Simulation summary

Q: What does r²SCAN+SOC give for a Zn-for-Cu substitution (Zn_Cu) (site 2 of 2) in monoclinic Cu2I3 (Cc, monoclinic) (1 in 12) (remark: doubtful: it includes the strain energy of another functional's geometry)?
A: The substitution energy is -1.25 eV.

Task: estimate the PET-MAD-S 1.6 (machine-learned potential) result for a Li-for-Ti substitution (Li_Ti) in orthorhombic CaTi2O4 (Cmcm, orthorhombic) (1 in 12).
Answer: substitution energy 0.01 eV

Task: estimate the r²SCAN+SOC result for a Ge-for-Pd substitution (Ge_Pd) in cubic palladium diselenide (1 in 8) (remark: doubtful: it includes the strain energy of another functional's geometry).
Answer: substitution energy 1.08 eV

Q: What does DFT (LDA) give for a Bi-for-Sb substitution (Bi_Sb) in famatinite (Cu3SbS4) (1 in 4) (remark: doubtful: it includes the strain energy of another functional's geometry)?
A: The substitution energy is 0.20 eV.

Q: What does vdW-DF-cx give for an Ag-for-Au substitution (Ag_Au) (next to 6 Au and 4 Pt) in monoclinic CaPt4Au8 (C2/m, monoclinic) (1 in 16) (remark: doubtful: it includes the strain energy of another functional's geometry)?
A: The substitution energy is 0.06 eV.

Q: What does DFT-HSE06 give for a Na-for-Hf substitution (Na_Hf) in monoclinic Hf2TiInC (P2/m, monoclinic) (1 in 12)?
A: The substitution energy is 1.81 eV.

Task: estimate the DFT-HSE06 result for an In-for-Zn substitution (In_Zn) in trigonal LaAuZnAs2 (P3m1, trigonal) (1 in 9).
Answer: substitution energy 0.87 eV

Task: estimate the optPBE-vdW result for a Cl-for-O substitution (Cl_O) (6-fold site) in tetragonal Sr6NbO8 (I4/mmm, tetragonal) (1 in 16).
Answer: substitution energy 4.45 eV

Task: estimate the r²SCAN+rVV10 result for a Cr-for-Mn substitution (Cr_Mn) in monoclinic Mn2GeBr6 (C2/m, monoclinic) (1 in 8).
Answer: substitution energy 0.87 eV

Task: estimate the DFT-HSE06 result for Ga substituting for Ge in spinel GeCu2O4 (I41/amd) (1 in 4) (remark: doubtful: the run may have ended in a false, metastable or unconverged electronic or spin state).
Answer: substitution energy 1.83 eV

Q: What does r²SCAN+SOC give for a Ti-for-Nb substitution (Ti_Nb) (site 2 of 2) in orthorhombic NbIr (Pmma, orthorhombic) (1 in 12) (remark: doubtful: it includes the strain energy of another functional's geometry)?
A: The substitution energy is -0.44 eV.

Q: What does DFT-PBEsol give for an Au-for-Pd substitution (Au_Pd) (next to 1 As) in triclinic V2Pd8As (P-1, triclinic) (1 in 24)?
A: The substitution energy is 0.51 eV.